DFT results

We ran r2SCAN+rVV10 + harmonic transition-state theory on rescaled r2SCAN geometries and vibrations on interstitial P diffusion in aluminum (Al) (space group Fm-3m, No. 225) (under 1 bar of P2, as if the solution stayed dilute and no compound formed) (remark: not checked against measurements; the barrier differs much at the rougher settings that chose the path) and found that its log₁₀ of the permeability Φ (atoms m⁻¹ s⁻¹) at 100 °C is -6.7, its log₁₀ of the permeability Φ (atoms m⁻¹ s⁻¹) at 400 °C is 4.0 and its log₁₀ of the permeability Φ (atoms m⁻¹ s⁻¹) at 800 °C is 9.0. When interstitial P diffusion in tungsten (W) (space group Pm-3n, No. 223) (under 1 bar of P2, as if the solution stayed dilute and no compound formed) is calculated with RPBE + harmonic transition-state theory on rescaled r2SCAN geometries and vibrations (remark: not checked against measurements), the log₁₀ of the permeability Φ (atoms m⁻¹ s⁻¹) at 100 °C is -30.4, the log₁₀ of the permeability Φ (atoms m⁻¹ s⁻¹) at 400 °C is -9.0 and the log₁₀ of the permeability Φ (atoms m⁻¹ s⁻¹) at 800 °C is 0.9.